First-principles data

Q: What does HISS give for a •C≡Si3 center with O added close to the SiO2/4H-SiC{0001} interface (1.0 Å into the 4H-SiC from interface 2, the C face, (000-1), of 4H-SiC against SiO2) (remark: one site in one model; a lower structure may be missing; the same calculation in HSE06 missed its lab check)?
A: The defect level (+1/0) above E_V of 4H-SiC is 0.72 eV.